DFT results

VNbAs2P2 (No. 8) | DFT-r2SCAN | average V-site bond length (11 nearest neighbors) 2.726 Å